DFT results

formula & space group & system & theory & result & observed \\
\hline
AsInSe$_3$ & #36 & - & rev-vdW-DF2 & formation energy -0.31 eV per atom & - \\
InMg$_2$NaTe$_4$ & #121 & - & r2SCAN+rVV10 & shear modulus 9 GPa; Young's modulus 24 GPa & - \\
ilmenite NaO$_3$Sb & #148 & - & r2SCAN & bulk modulus 85 GPa & - \\
LaGeO2N & C2/c & - & r2SCAN+rVV10 & bulk modulus 113 GPa & - \\
C$_6$In$_2$Ta$_7$ & #164 & - & r2SCAN & net magnetic moment 0.00 μB per atom & - \\
AlSi$_{12}$C$_{12}$NH & #164 & - & r2SCAN+rVV10 & density 3.12 g/cm³; energy above competing phases 29 meV/atom & - \\
Na9Ir8O24 & P-1 & (001) surface, slab: large & r2SCAN & adsorption energy of O by r2SCAN 3.13 eV; adsorption energy of OOH by r2SCAN 4.18 eV; adsorption energy of O less that of OOH by r2SCAN -1.05 eV & - \\
CdFHO & #164 & - & G0W0 from r2SCAN & calculated band gap by G0W0 4.91 eV & - \\
Ca$_3$Hf$_4$O$_{12}$Sr & #6 & - & r2SCAN & calculated band gap 4.97 eV & - \\
B$_3$Fe & #194 & - & r2SCAN & net magnetic moment 0.52 μB per atom & - \\
LiCa3FeO6 & R-3c & - & HSE06 & calculated band gap 2.84 eV & - \\
GeO$_3$Sn & #148 & - & HSE06 & calculated least direct gap 3.94 eV & - \\
Na$_6$O$_9$S$_2$ & #225 & - & r2SCAN & formation energy -1.87 eV per atom & - \\
La2CuO4 & Cmce & - & r2SCAN & largest atomic moment 0.50 μB; magnetisation 0.00 T; lead of parallel spins over the best other order -99 meV per magnetic atom & ordered moment 0.48 μB (for Cu, antiferromagnetic Néel state) \\
HO$_3$V & #2 & - & r2SCAN+U+rVV10 & bulk modulus 39 GPa & - \\
Cu$_4$MnTh (311) & #216 & - & r2SCAN & surface energy 1.53 J/m² & - \\
AlO$_{12}$Sc$_7$ & #148 & - & HSE06 & volume 11.4 Å³ per atom & - \\
As$_2$BeGe (010) & #33 & - & r2SCAN & surface energy 0.80 J/m² & - \\
CaMg$_{14}$PbTe$_{16}$ & #115 & - & r2SCAN & density 3.88 g/cm³; cohesive energy 3.07 eV/atom & - \\
Mg$_6$O$_9$V$_2$ & #162 & - & HSE06 & volume 9.7 Å³ per atom & - \\
Al$_7$Cu$_{15}$Ga$_8$SrTe$_{32}$Zn & #1 & - & HSEsol & formation energy -0.46 eV per atom & - \\
Ni2GaSi & P-6m2 & - & r2SCAN & formation energy -0.34 eV per atom & - \\
AgNa$_3$Pd$_{12}$ & #229 & B interstitial (B$_\text{i}$) & r2SCAN & binding energy of one added B atom 1.92 eV; volume that one added B atom takes up 9.8 Å³ & - \\
Ca$_2$F$_6$O$_4$TeY$_4$ & #139 & - & G0W0 from r2SCAN (with r2SCAN's spin-orbit coupling added) & calculated least direct gap by G0W0 with spin-orbit coupling 3.75 eV; calculated excess of the least direct gap over the band gap by G0W0 with spin-orbit coupling 1.24 eV & - \\
AcHfN$_2$ & #166 & - & r2SCAN & volume 15.2 Å³ per atom & - \\
AsFeNi (11$\bar{1}$) & #6 & - & r2SCAN & surface energy 1.12 J/m² & - \\
LaNO$_3$SiSr & #62 & - & SCAN & formation energy -2.90 eV per atom & - \\
2H-CuO$_2$Y (21$\bar{3}$0) & - & - & r2SCAN & surface energy 1.05 J/m² & - \\
TiPd3Cu2 & P-3m1 & - & r2SCAN & net magnetic moment 0.00 μB per atom & - \\
Sc3Hf4NbN8 & P4/mmm & - & LDA & density 10.05 g/cm³; energy above competing phases 33 meV/atom; states at Fermi level 0.29 per eV per atom & - \\
AuGaMg & #216 & - & r2SCAN & shear modulus 22 GPa; Young's modulus 60 GPa & - \\
CsSc22C17 & P-1 & - & r2SCAN & formation energy -0.52 eV per atom & - \\